Computed values

Crystal, Case, Functional, Remark, Forward barrier [eV], Reverse barrier [eV], Reaction energy (final less initial state) [eV]
Si dangling bond with three Si back-bonds in the near-interface region of Si(001) covered by SiO₂, "0.7 Å into the Si from interface 2, total charge 0, reaction: Si-F + H2O → Si-OH + HF", RPBE, one path at one site in one model; not checked against measurements, 1.03, 0.84, 0.19